Cp/Mo(321) (surface cell area 1.11 nm²) was studied in rev-vdW-DF2, where its work function (3.6 per nm²) equals 3.34 eV and its mean Bader charge per adsorbate (3.6 per nm²) equals -0.87 e.

An unsupported nanowire of diameter 0.93 nm with its axis along [110], made of NbP (I4$_{1}$md) (modeled as a periodic Nb$_{10}$P$_{10}$ cell of 20 atoms) was studied in RPBE on rescaled r²SCAN geometries (remark: this method missed its lab check on elements' work functions; partly reconstructed from the ideal cut), where its work function equals 3.95 eV.

Within rev-vdW-DF2, an adlayer of CH on Ni/Si-terminated NiSi(111) (1.16 nm² cell) (remark: the surface itself rearranges) is found to have a work function (6.9 per nm²) of 3.98 eV, a mean Bader charge per adsorbate (6.9 per nm²) of -1.71 e, a work function (10.4 per nm²) of 3.97 eV, a mean Bader charge per adsorbate (10.4 per nm²) of -1.70 e, a work function (11.2 per nm²) of 4.04 eV and a mean Bader charge per adsorbate (11.2 per nm²) of -1.67 e.

Within r²SCAN+rVV10, an isolated V atom on suspended graphene with a 555-777 reconstructed double vacancy (adatom at its adsorption site, supercell with 70 sheet atoms) is found to have a work function (on the atom's side) of 3.73 eV.

a pseudomorphic V overlayer on bare θ-TaN(0001)-Ta (3 atomic layers) was studied in r²SCAN+rVV10 (remark: the slab's magnetism may be an artefact), where its work function equals 3.71 eV, its shortest distance from the first layer to substrate Ta equals 2.68 Å, its Bader charge per atom of the first layer equals 0.21 e, its magnitude of the top layer's Hirshfeld spin moment per atom equals 2.23 μB and its top layer's d-band centre relative to the Fermi level equals 0.72 eV.

Within RPBE on rescaled r²SCAN geometries, an unsupported nanowire of diameter 1.17 nm with its axis along [100], made of IrAl (Pm$\bar{3}$m) (modeled as a periodic Al$_{12}$Ir$_{12}$ cell of 24 atoms) (remark: this method missed its lab check on elements' work functions) is found to have a work function of 4.47 eV.

Within rev-vdW-DF2, an adlayer of CoCp on Co(0001) (surface cell area 1.33 nm²) is found to have a work function (3.0 per nm²) of 4.15 eV, a mean Bader charge per adsorbate (3.0 per nm²) of -0.13 e, a work function (4.5 per nm²) of 4.03 eV, a mean Bader charge per adsorbate (4.5 per nm²) of -0.23 e, a work function (5.3 per nm²) of 4.44 eV and a mean Bader charge per adsorbate (5.3 per nm²) of -0.20 e.

A free-standing (110) slab, 0.75 nm thick, of CoSi$_{2}$ (Fm$\bar{3}$m) (slab of 4 atomic layers, ordered Cl adlayer (5 atoms/nm²) on the top surface) was studied in PBEsol on rescaled r²SCAN geometries (remark: this method missed its lab check on elements' work functions), where its work function (mean of the top and bottom faces) equals 4.98 eV.

an adlayer of NO on Al/Rh-terminated RhAl(110) (1.01 nm² cell) was studied in rev-vdW-DF2 (remark: lies above a mixture of thinner and denser layers in rev-vdW-DF2), where its work function (8.9 per nm²) equals 5.76 eV, its mean Bader charge per adsorbate (8.9 per nm²) equals -0.72 e, its work function (9.9 per nm²) equals 5.80 eV and its mean Bader charge per adsorbate (9.9 per nm²) equals -0.65 e.

A free-standing (110) slab, 0.62 nm thick, of RuSi (Pm$\bar{3}$m) (3-atomic-layer-thick film) was studied in r2SCAN (remark: this method missed its lab check on elements' work functions), where its work function equals 4.87 eV.

Within RPBE on rescaled r²SCAN geometries, a free-standing (001) slab, 1.17 nm thick, of MoSi$_{2}$ (I4/mmm) (9 atomic layers, Si termination top and bottom, bulk-truncated d$_{12}$(Si–Mo) = 1.29 Å) (remark: this method missed its lab check on elements' work functions) is found to have a work function of 4.38 eV.

A free-standing (001) slab, 1.19 nm thick, of PtSi (Pnma) (16 atomic layers, Si termination top and bottom, bulk-truncated d$_{12}$(Si–Pt) = 0.66 Å) was studied in RPBE on rescaled r²SCAN geometries (remark: this method missed its lab check on elements' work functions), where its work function equals 4.64 eV.

Within r²SCAN+rVV10, O/W(110) with 4.7 O atoms nm⁻² adsorbed on the originally clean surface (0.85 nm² surface cell) (remark: this method missed its lab check on level shifts) is found to have a work function of 4.94 eV and a change in work function from the unmodified surface of 0.01 eV.

Within RPBE//r²SCAN+rVV10, Cl/Ru(0001) with 5.3 Cl atoms nm⁻² adsorbed on the originally clean surface (0.76 nm² surface cell) (remark: r2SCAN+rVV10 missed its lab check on level shifts) is found to have a work function of 4.71 eV and a change in work function from the unmodified surface of -0.08 eV.

CN adlayer on the Si-terminated Mo$_{5}$Si$_{3}$ (110) facet (surface cell area 1.01 nm²) was studied in rev-vdW-DF2 (remark: the surface itself rearranges), where its work function (9.9 per nm²) equals 8.02 eV, its mean Bader charge per adsorbate (9.9 per nm²) equals -0.92 e, its work function (10.9 per nm²) equals 7.76 eV and its mean Bader charge per adsorbate (10.9 per nm²) equals -1.23 e.

Within rev-vdW-DF2, an adlayer of atomic H on Al/Cu-terminated θ-CuAl2(101) (surface cell area 1.41 nm²) (remark: lies above a mixture of thinner and denser layers in rev-vdW-DF2) is found to have a work function (8.5 per nm²) of 4.32 eV and a mean Bader charge per adsorbate (8.5 per nm²) of -0.59 e.

Cp/Pt(111) (surface cell area 1.29 nm²) was studied in rev-vdW-DF2, where its work function (0.8 per nm²) equals 4.97 eV, its mean Bader charge per adsorbate (0.8 per nm²) equals 0.12 e, its work function (1.6 per nm²) equals 4.28 eV, its mean Bader charge per adsorbate (1.6 per nm²) equals 0.05 e, its work function (2.3 per nm²) equals 3.87 eV and its mean Bader charge per adsorbate (2.3 per nm²) equals -0.04 e.

Within PBEsol on rescaled r²SCAN geometries, an unsupported nanowire of diameter 0.93 nm with its axis along [111], made of Al$_{3}$Sc (Pm$\bar{3}$m) (modeled as a periodic Al$_{21}$Sc$_{7}$ cell of 28 atoms) (remark: this method missed its lab check on elements' work functions; run without spin, though it may be magnetic) is found to have a work function of 3.79 eV.

Within r²SCAN+rVV10, pseudomorphic aluminum on a bare ZrN (100) surface (2 atomic layers) is found to have a work function of 4.30 eV, a shortest distance from the first layer to substrate N of 1.97 Å, a Bader charge per atom of the first layer of 0.35 e and a magnitude of the top layer's Hirshfeld spin moment per atom of 0.00 μB.

Within rev-vdW-DF2, atomic I adsorbed on Al-terminated γ-TiAl(110) (surface cell area 1.37 nm²) (remark: the surface itself rearranges; at best metastable in rev-vdW-DF2; lies above a mixture of thinner and denser layers in rev-vdW-DF2) is found to have a work function (5.8 per nm²) of 4.91 eV and a mean Bader charge per adsorbate (5.8 per nm²) of -0.68 e.

Within RPBE on rescaled r²SCAN geometries, an unsupported nanowire of diameter 0.97 nm with its axis along [10$\bar{1}$0], made of WC (P$\bar{6}$m2) (modeled as a periodic W$_{18}$C$_{18}$ cell of 36 atoms) (remark: this method missed its lab check on elements' work functions) is found to have a work function of 4.23 eV.

a pseudomorphic Al film on Ta(110) (2 atomic layers) was studied in r²SCAN+rVV10, where its work function equals 4.44 eV, its shortest distance from the first layer to substrate Ta equals 2.78 Å, its Bader charge per atom of the first layer equals -0.05 e and its magnitude of the top layer's Hirshfeld spin moment per atom equals 0.00 μB.

pseudomorphic gold on a bare TiN (100) surface (θ = 1 ML) was studied in r²SCAN+rVV10, where its work function equals 4.52 eV, its shortest distance from the first layer to substrate Ti equals 2.69 Å, its Bader charge per atom of the first layer equals -0.23 e, its magnitude of the top layer's Hirshfeld spin moment per atom equals 0.00 μB and its top layer's d-band centre relative to the Fermi level equals -3.40 eV.

CH$_{3}$CH(CH$_{2}$)CH$_{3}$ adlayer on the Al-terminated RuAl (100) facet (surface cell area 1.07 nm²) was studied in rev-vdW-DF2 (remark: at best metastable in rev-vdW-DF2; a forced packing, past saturation), where its work function (7.4 per nm²) equals 4.25 eV and its mean Bader charge per adsorbate (7.4 per nm²) equals -0.74 e.

S/Al(110) with 6.7 S atoms nm⁻² adsorbed on the originally clean surface (0.90 nm² surface cell) was studied in r²SCAN+rVV10 (remark: a rebuilt layer, which a real surface needn't reach; this method missed its lab check on level shifts), where its work function equals 4.31 eV and its change in work function from the unmodified surface equals 0.14 eV.

pseudomorphic Mg on Ti(0001) (1 monolayer) was studied in r²SCAN+rVV10 (remark: the slab's magnetism may be an artefact), where its work function equals 4.38 eV, its shortest distance from the first layer to substrate Ti equals 3.11 Å and its magnitude of the top layer's Hirshfeld spin moment per atom equals 0.14 μB.

Within rev-vdW-DF2//r²SCAN+rVV10, H/Ir(111) with 11.8 H atoms nm⁻² adsorbed on the originally clean surface (0.76 nm² surface cell) (remark: r2SCAN+rVV10 missed its lab check on level shifts) is found to have a work function of 5.36 eV and a change in work function from the unmodified surface of -0.41 eV.

An unsupported nanowire of diameter 0.95 nm with its axis along [2$\bar{1}$$\bar{1}$0], made of MoP (P$\bar{6}$m2) (modeled as a periodic Mo$_{8}$P$_{8}$ cell of 16 atoms) was studied in r2SCAN (remark: this method missed its lab check on elements' work functions; magnetic here, unlike the bulk, perhaps spuriously), where its work function equals 4.52 eV.

Within RPBE//r²SCAN+rVV10, H/Cu(110) with 16.7 H atoms nm⁻² adsorbed on the originally clean surface (0.72 nm² surface cell) (remark: a rebuilt layer, which a real surface needn't reach; r2SCAN+rVV10 missed its lab check on level shifts) is found to have a work function of 4.37 eV and a change in work function from the unmodified surface of 0.07 eV.

Within rev-vdW-DF2, the CN* adlayer on TiSi(210) (Si termination, b < c < a) (surface cell area 0.97 nm²) (remark: at best metastable in rev-vdW-DF2; a forced packing, past saturation) is found to have a work function (13.3 per nm²) of 8.27 eV and a mean Bader charge per adsorbate (13.3 per nm²) of -0.94 e.

Within r²SCAN+rVV10, a pseudomorphic Cu film on Ag(110) (θ = 1 ML) is found to have a work function of 4.42 eV, a shortest distance from the first layer to substrate Ag of 2.54 Å, a Bader charge per atom of the first layer of 0.07 e, a magnitude of the top layer's Hirshfeld spin moment per atom of 0.00 μB and a top layer's d-band centre relative to the Fermi level of -2.12 eV.

Within rev-vdW-DF2, AlF adlayer on the Al-terminated Al$_{3}$Ta (110) facet (surface cell area 1.4 nm²) (remark: at best metastable in rev-vdW-DF2) is found to have a work function (8.6 per nm²) of 4.42 eV, a mean Bader charge per adsorbate (8.6 per nm²) of -0.11 e and a work function (12.9 per nm²) of 5.32 eV.